Computed values

Mo native oxide, modeled as a-MoO3 with 4.1 OH/nm², reaction [C2H3O2]* + Hf(NMe2)4 → NMe2* + [C2H3O2]Hf(NMe2)3* (Hf(NMe2)4 = tetrakis(dimethylamido)hafnium) at a full inhibitor layer of acetic acid (bound by AcOH + OH* → C2H3O2* + H2O; 4.1 per nm²), 1.46 nm² slab cell, gas phase at 10 Pa
functional: transition-state theory on optB88-vdW//r2SCAN+rVV10
remark: not checked against measurements; a lower path may exist; a structure isn't fully relaxed; from a constrained structure, not a true saddle; includes a rearrangement of the surface; one patch of a glass that a learned potential made; the product can fall back, so it assumes a further step that takes 1 s; the reference layer relaxed to a lower form; with estimated vibrations
log10 of the net rate per site in s⁻¹, ignoring competing reactions (150 °C): -2.3
log10 of the net rate per site in s⁻¹, ignoring competing reactions (250 °C): -4.5
log10 of the net rate per site in s⁻¹, ignoring competing reactions (350 °C): -6.4

amorphous InGaZnO4 (a-InGaZnO4), In atom (bonded to 5 O; 3.09 Å from the defect) at an O vacancy (charge 0; the missing O was bonded to 2 In and 1 Ga; nearest metals In at 1.9 Å, In at 1.9 Å, Ga at 3.0 Å, In at 3.1 Å and Ga at 3.5 Å)
functional: r2SCAN
remark: not checked against measurements; a learned potential made the glass; with the core hole its sign may differ
initial-state In 1s binding-energy shift (relative to its element's mean in the defect-free film): 0.28 eV
initial-state In 1s binding-energy shift (relative to the same atom without the defect): 0.12 eV